Computed values

MoNi2 (#191) by r²SCAN => density of states within about 0.2 eV of the Fermi energy 0.805 states/eV per atom, mean carrier speed at the Fermi energy 4.334 10⁵ m/s
HgMg3Se3Te (#156), +2.4% biaxial strain parallel to (11-20) by HSE => lattice constant a 4.404 angstrom, c-axis length 14.33 angstrom, D_calc 4.509 g/cm³, mean nearest-neighbour distance 2.650 angstrom, smallest first-neighbour distance of mercury 2.692 angstrom, longest Hg–X distance (X = first-shell neighbor) 2.791 angstrom
Ga5AlSb6 (P3m1) by r2SCAN+D4 => average volume per atom 28.6 A^3/atom
Ba2Au (R-3m) by GGA-PBEsol => Debye temperature from elastic constants 94.65 K